DFT results

scalar-relativistic MP2 predicts that a single gas-phase pair of neutral K and Ba atoms (spin-polarized (unrestricted), lowest state found) (remark: unlike r2SCAN's) has an excess of α over β electrons at an interatomic distance of 1 Å of 1 and an excess of α over β electrons at an interatomic distance of 1.4 Å of 1. scalar-relativistic r2SCAN gives a single gas-phase pair of neutral Cr and Cu atoms (spin-polarized (unrestricted), lowest state found) an excess of α over β electrons at an interatomic distance of 0.25 Å of 3, an excess of α over β electrons at an interatomic distance of 0.3 Å of 3, an excess of α over β electrons at an interatomic distance of 0.35 Å of 3, an excess of α over β electrons at an interatomic distance of 0.4 Å of 3, an excess of α over β electrons at an interatomic distance of 0.45 Å of 1 and an excess of α over β electrons at an interatomic distance of 0.5 Å of 3. scalar-relativistic r2SCAN predicts that a single gas-phase pair of neutral B and Ni atoms (spin-polarized (unrestricted), lowest state found) has an excess of α over β electrons at an interatomic distance of 0.1 Å of 3, an excess of α over β electrons at an interatomic distance of 0.125 Å of 3, an excess of α over β electrons at an interatomic distance of 0.15 Å of 3, an excess of α over β electrons at an interatomic distance of 0.2 Å of 3, an excess of α over β electrons at an interatomic distance of 0.25 Å of 3 and an excess of α over β electrons at an interatomic distance of 0.3 Å of 3. scalar-relativistic LDA predicts that a single gas-phase pair of neutral Cl and Te atoms (spin-polarized (unrestricted), lowest state found) (remark: unlike r2SCAN's) has an excess of α over β electrons at an interatomic distance of 0.3 Å of 1. scalar-relativistic CCSD(T) predicts that a single gas-phase pair of neutral Ga and Ta atoms (spin-polarized (unrestricted), lowest state found) (remark: unlike r2SCAN's) has an excess of α over β electrons at an interatomic distance of 1.6 Å of 0.00, an excess of α over β electrons at an interatomic distance of 2 Å of 0.00 and an excess of α over β electrons at an interatomic distance of 2.2 Å of 4. scalar-relativistic r2SCAN gives a single gas-phase pair of neutral Sb and Ta atoms (spin-polarized (unrestricted), lowest state found) an excess of α over β electrons at an interatomic distance of 0.4 Å of 4, an excess of α over β electrons at an interatomic distance of 0.45 Å of 2, an excess of α over β electrons at an interatomic distance of 0.6 Å of 0.00, an excess of α over β electrons at an interatomic distance of 0.7 Å of 0.00, an excess of α over β electrons at an interatomic distance of 0.8 Å of 0.00 and an excess of α over β electrons at an interatomic distance of 0.9 Å of 0.00. scalar-relativistic r2SCAN gives a single gas-phase pair of neutral K and V atoms (spin-polarized (unrestricted), lowest state found) an excess of α over β electrons at an interatomic distance of 1.8 Å of 4, an excess of α over β electrons at an interatomic distance of 2 Å of 6, an excess of α over β electrons at an interatomic distance of 2.2 Å of 6, an excess of α over β electrons at an interatomic distance of 2.4 Å of 4 and an excess of α over β electrons at an interatomic distance of 2.6 Å of 4. scalar-relativistic r2SCAN gives a single gas-phase pair of neutral Ni and Ag atoms (spin-polarized (unrestricted), lowest state found) an excess of α over β electrons at an interatomic distance of 0.3 Å of 1, an excess of α over β electrons at an interatomic distance of 0.35 Å of 1, an excess of α over β electrons at an interatomic distance of 0.4 Å of 3, an excess of α over β electrons at an interatomic distance of 0.45 Å of 1, an excess of α over β electrons at an interatomic distance of 0.5 Å of 1 and an excess of α over β electrons at an interatomic distance of 0.6 Å of 1. scalar-relativistic PBE0 predicts that a single gas-phase pair of neutral Cd and Ir atoms (spin-polarized (unrestricted), lowest state found) (remark: unlike r2SCAN's) has an excess of α over β electrons at an interatomic distance of 0.45 Å of 3. scalar-relativistic Hartree-Fock gives a single gas-phase pair of neutral S and Re atoms (spin-polarized (unrestricted), lowest state found) (remark: unlike r2SCAN's) an excess of α over β electrons at an interatomic distance of 0.25 Å of 3, an excess of α over β electrons at an interatomic distance of 0.4 Å of 3, an excess of α over β electrons at an interatomic distance of 0.45 Å of 3, an excess of α over β electrons at an interatomic distance of 0.5 Å of 3, an excess of α over β electrons at an interatomic distance of 0.9 Å of 3 and an excess of α over β electrons at an interatomic distance of 1.5 Å of 3. scalar-relativistic ωB97M-V predicts that a single gas-phase pair of neutral Kr and Pt atoms (spin-polarized (unrestricted), lowest state found) (remark: unlike r2SCAN's) has an excess of α over β electrons at an interatomic distance of 2.6 Å of 0.00. scalar-relativistic LDA predicts that a single gas-phase pair of neutral O and Ge atoms (spin-polarized (unrestricted), lowest state found) (remark: unlike r2SCAN's) has an excess of α over β electrons at an interatomic distance of 0.5 Å of 0.00.